DFT results

According to DD-RSH-CAM with spin-orbit coupling, corundum-type In2O3 (R-3c) has a calculated band gap of 3.70 eV. Experimentally, it has a band gap of 3.0 eV (corundum type, approximate). At the HSE06 hybrid DFT level, hexagonal Ba3C3CoN3 (P63/m) shows a calculated band gap of 1.19 eV. At the G0W0 with spin-orbit coupling level, orthorhombic Ca3In2O6 (Pmc21) shows a calculated band gap of 4.37 eV. According to HSE06 hybrid DFT, monazite-type lanthanum arsenate has a calculated band gap of 6.35 eV. At the r2SCAN meta-GGA level, cubic La4NZn2 (Fd-3m) shows a calculated band gap of 0.00 eV. According to r2SCAN+rVV10, orthorhombic GeMnZr (Pnma) has a calculated band gap of 0.00 eV. At the HSE06 hybrid DFT level, Ag2MoBr6 (R-3) shows a calculated band gap of 0.00 eV. According to an optimally tuned hybrid with spin-orbit coupling, AlGeSe3 (P-31m) has a calculated band gap of 2.47 eV. At the r2SCAN meta-GGA level, orthorhombic Mn2Pd3 (Cmmm) shows a calculated band gap of 0.00 eV. At the HSE06 hybrid DFT level, Sb3AsTe6 (R3m) shows a calculated band gap of 0.41 eV. According to r2SCAN+rVV10, tetragonal CuGaSe4Si (I-4) has a calculated band gap of 1.87 eV. At the r2SCAN meta-GGA level, tetragonal Ge2MgY2 (P4/mbm) shows a calculated band gap of 0.00 eV. According to r2SCAN meta-GGA, monoclinic Be2Ca3Si4 (C2/m) has a calculated band gap of 0.00 eV. At the GW (G0W0@r2SCAN) level, orthorhombic Na2O4Pd3 (Immm) shows a calculated band gap of 1.48 eV. According to HSE06 hybrid DFT, Mg2TeO5 (Cmcm) has a calculated band gap of 4.17 eV. According to G0W0 with spin-orbit coupling, hexagonal Au6Rb4S2Se3 (P-62c) has a calculated band gap of 2.75 eV. According to evGW0, orthorhombic AlIn2N3 (Cmc21) has a calculated band gap of 2.34 eV. At the HSE06 hybrid DFT level, monoclinic Ga2O7Sn2 (P21/c) shows a calculated band gap of 3.28 eV. At the HSE06 hybrid DFT level, orthorhombic N4Pr2W (Fddd) (remark: 4f levels left out) shows a calculated band gap of 2.15 eV. According to HSE06 hybrid DFT, monoclinic Au2GeHgSe2Te2 (C2) has a calculated band gap of 1.56 eV. According to r2SCAN+rVV10, cubic AgNaTe (F-43m) (no spin) has a calculated band gap of 0.70 eV. According to HSE06 hybrid DFT, rhombohedral F2O12Sr3Ta4 (R-3m) has a calculated band gap of 4.98 eV. At the r2SCAN meta-GGA level, monoclinic InO3Rb3 (P21/c) shows a calculated band gap of 2.55 eV. According to DD-r2SCANH with spin-orbit coupling, monoclinic Bi3S6Sb (P21/m) has a calculated band gap of 1.45 eV. According to r2SCAN0, triclinic Ca7LiO16 (P1) has a calculated band gap of 2.90 eV. According to HSE06 hybrid DFT, tetragonal AsCdP (P43212) has a calculated band gap of 1.99 eV. According to an optimally tuned hybrid with spin-orbit coupling, tetragonal Cd2CuGaTe4 (I-42m) has a calculated band gap of 1.33 eV. At the r2SCAN meta-GGA level, tetragonal As2La2Y (P4/mbm) shows a calculated band gap of 0.00 eV. At the HSE06 hybrid DFT level, ZnTa2O6 (Imm2) shows a calculated band gap of 4.48 eV. Experiment gives ZnTa2O6 (Pbcn) a band gap of 4.36 eV. According to HSE06 hybrid DFT, hexagonal BaLa3Se4 (P63/mmc) has a calculated band gap of 0.00 eV. According to r2SCAN+rVV10, tetragonal In2SbSe (P4/mmm) has a calculated band gap of 0.00 eV. According to HSE06 hybrid DFT, monoclinic CaCoLaNbO6 (Pc) has a calculated band gap of 3.78 eV.